Within DFT-r2SCAN, the delta-Pd$_{2}$Al$_{3}$(0001) surface (space group P$\bar{3}$m1) is found to have a work function Φ of 4.38 eV.
the MgMo$_{2}$Si$_{2}$(201) surface (space group P4/mbm) was studied in DFT-r2SCAN, where its work function Φ equals 4.50 eV.
the TaPt$_{2}$(001) surface (space group Cmcm) was studied in DFT-r2SCAN, where its work function Φ equals 4.92 eV.
the Nb$_{3}$C$_{2}$HS(0001) surface (space group P$\bar{3}$m1) was studied in DFT-r2SCAN, where its work function Φ equals 6.20 eV.
Within DFT-r2SCAN, the (001) surface of Ta3Pt2 (space group I4/mmm) is found to have a work function Φ of 4.81 eV.
Within DFT-r2SCAN, the MgOsB$_{2}$(111) surface (space group Pnma) is found to have a work function Φ of 4.71 eV.
the Ti$_{3}$C(01$\bar{1}$3) surface (space group P$\bar{3}$m1) was studied in DFT-PBEsol, where its work function Φ equals 3.80 eV.
Within DFT-r2SCAN, the Zr$_{6}$GeSb(310) surface (space group P$\bar{4}$) is found to have a work function Φ of 3.54 eV.